First-principles data

According to r2SCAN+U, the (001) surface of sarcopside-type Ni3(PO4)2 in P21/c (ending in Ni over O) has an energy of occupied surface states above the valence band maximum of 0.11 eV, an unoccupied surface-state depth (E_c − E_ss) of 1.28 eV and a mean of the two principal surface stresses (tension positive) of -1.0 N/m. According to HSE06 hybrid DFT, a (110)-oriented Ag2In2SeS3 surface in C2 (terminated by S over In, from the bulk band edges) has an electron affinity (EA) of 5.07 eV. At the HSE06 hybrid DFT level, the (011) surface of SrYCuSe2S in Cmcm (ending in Cu over Se, from the bulk band edges) shows an electron affinity (EA) of 4.01 eV. At the r2SCAN meta-GGA level, a (100)-oriented hafnium zirconate surface in I41md (terminated by O over HfZrO2) shows an O surface-atom displacement along the outward normal, referenced to the slab center of 0.00 Å.